Computed values

compound; space group; system; theory; remark; result
omega-Zr; -; -; DFT (PBE); doubtful; mean magnitude of the group velocity on the Fermi surface 2.997 10⁵ m/s
Ta2NaKO6; R3, #146; -; MACE-MPA-0+D3(BJ) (machine-learned potential); -; "aggregate shear-wave velocity VS 2.563 km s⁻¹; elastic Debye temperature θD 351.1 K"
Hf3TiO8; C222; neutral O vacancy (site 1 of 3), 36-atom cell, from the pure elements; DFT (PBE); -; formation energy 6.03 eV
As4P3I3; Cm, #8; two-dimensional structure, number of layers: 4; PBE+D3(BJ); -; N(E) within ~0.2 eV of EF 0.338 states/eV per atom
TeSe2; P4_32_12, #96; neutral Se-on-Te antisite, 24-site supercell, μ_Se at the Se-rich limit; DFT (PBE); -; formation energy 0.64 eV
cubic CdSe(110); F-43m, #216; film thickness 8.6 Å; bond-order (force field); -; E_surf 0.75 J/m²
InAuTe2(11-20); R3m, #160; film thickness 6.8 Å; DFT (PBE); -; calculated lowest direct bandgap 0.355 eV
ZrSiC2; P3m1; Hf substituting for Zr (site 1 of 2), 1 in 8; DFT (r2SCAN); doubtful; ΔE_sub -0.24 eV